formula  symmetry  case  experiment  theory  result
orthorhombic tridymite (silica)  C222<sub>1</sub>, orthorhombic  (110) surface plane, 4.4 Å film  SiO2 (phase not stated): electron affinity = 0.9 eV  PBE  electron affinity 3.0 eV
cubic double perovskite BYNO  -  (110) surface plane, 11.9 Å film  -  r²SCAN  mean distance to the nearest neighbour 2.156 Å; distance between the film's outermost nuclei 11.36 Å; shortest distance between two atoms 1.833 Å
Mo<sub>2</sub>S<sub>3</sub>Se  C2/m, monoclinic  -  -  PBE+D3(BJ)  volume 18 Å³/atom
Sb<sub>3</sub>TeSe<sub>2</sub>  P-3m1, trigonal  P at the Te position, 1 in 8  -  PET-OMat-S+D3(BJ) (machine-learned potential)  substitution energy 0.7 eV